Simulation summary

At the r2SCAN level, the strontium tin selenide Sr3SnSe4 (space group #42) shows an electronic permittivity by r2SCAN of 6.78.
According to r2SCAN, K2SbCl6 (space group #2) has an electronic permittivity by r2SCAN of 3.23.
At the r2SCAN level, Tl3CdSbO5 (space group #12) shows an electronic permittivity by r2SCAN of 5.67.
At the r2SCAN level, Tl2BrCl (space group R-3m) shows an electronic permittivity by r2SCAN of 4.30.
According to r2SCAN, the sodium magnesium arsenide NaMgAs (space group #62) has an electronic permittivity by r2SCAN of 7.40.
At the r2SCAN level, MgP2O6 (space group #15) shows an electronic permittivity by r2SCAN of 2.49.
According to r2SCAN, BiOI (space group #139) has an electronic permittivity by r2SCAN of 5.94.
At the r2SCAN level, the copper gallium bromide CuGaBr4 (space group #112) shows an electronic permittivity by r2SCAN of 3.89.
According to r2SCAN, Be(BF4)2 (space group P-4) has an electronic permittivity by r2SCAN of 1.75.
At the r2SCAN level, the lutetium silver telluride LuAgTe2 (space group #164) shows an electronic permittivity by r2SCAN of 11.19.
At the r2SCAN level, Cd2AlPN4 (space group #82) shows an electronic permittivity by r2SCAN of 5.32.
According to r2SCAN, ThP2O7 (space group #15) has an electronic permittivity by r2SCAN of 2.47.
At the r2SCAN level, KBr2F (space group #123) shows an electronic permittivity by r2SCAN of 3.36.
According to r2SCAN, the cesium tin bromide Cs4Sn3Br12 (space group #166) has an electronic permittivity by r2SCAN of 7.71.
At the r2SCAN level, the cesium tin oxide Cs2Sn2O3 (space group #166) shows an electronic permittivity by r2SCAN of 4.51.
At the r2SCAN level, the barium lanthanum bismuth oxide Ba2LaBiO6 (space group #225) shows an electronic permittivity by r2SCAN of 4.36.
According to r2SCAN, NaHfTaWO8 (space group #82) has an electronic permittivity by r2SCAN of 4.38.
At the r2SCAN level, NaLuHf2O4F4 (space group #121) shows an electronic permittivity by r2SCAN of 3.35.
At the r2SCAN level, BaAlSiH (space group P3m1) shows an electronic permittivity by r2SCAN of 12.06.
At the r2SCAN level, AlV2BO8 (space group #5) shows an electronic permittivity by r2SCAN of 3.03.
At the r2SCAN level, the calcium indium telluride Ca3In2Te4 (space group #164) shows an electronic permittivity by r2SCAN of 9.32.
At the r2SCAN level, K2NiBr6 (space group P4/mnc) shows an electronic permittivity by r2SCAN of 7.32.
According to r2SCAN, LiSnF3 (space group P63mc) has an electronic permittivity by r2SCAN of 2.85.
According to r2SCAN, the silver palladium chloride Ag2PdCl4 (space group #12) has an electronic permittivity by r2SCAN of 4.16.
According to r2SCAN, BeP2O6 (space group #5) has an electronic permittivity by r2SCAN of 1.92.
At the r2SCAN level, Rb2CuTaS4 (space group C2) shows an electronic permittivity by r2SCAN of 4.03.
According to r2SCAN, the lutetium yttrium chloride LuYCl6 (space group #9) has an electronic permittivity by r2SCAN of 2.87.
According to r2SCAN, the cesium lithium cadmium telluride CsLiCdTe2 (space group #119) has an electronic permittivity by r2SCAN of 5.37.
According to r2SCAN, the cesium aluminum fluoride Cs2AlF7 (space group #123) has an electronic permittivity by r2SCAN of 2.14.
At the r2SCAN level, NbI2Br2 (space group #12) shows an electronic permittivity by r2SCAN of 6.85.
According to r2SCAN, Rb2GaB5O10·4H2O (space group #20) has an electronic permittivity by r2SCAN of 2.25.
According to r2SCAN, the lanthanum molybdenum oxide La2MoO6 (space group #142) has an electronic permittivity by r2SCAN of 4.21.